(1 0 0) tetragonal ThPd2Si2 surface (space group No. 139), 6.3 Å thick / DFT (r2SCAN) / DOS within ~0.2 eV of EF: 0.575 states/eV per atom
SnSi2Ge3N8 (space group Pm) / DFT (r2SCAN) / average electron effective mass: 0.31 m0
Al3InGa2As6 (space group P1) / DFT-PBEsol / directional harmonic mean hole mass ⟨1/mh*⟩⁻¹: 0.149 m0 / In2GaAs3–Al2GaAs3 mixing energy (Cc endmembers as reference): 3.841 meV/atom
(1 0 0) monoclinic Sc2InN3 surface (space group No. 12), 6.8 Å thick / DFT-PBEsol / VBM depth below vacuum: 4.07 eV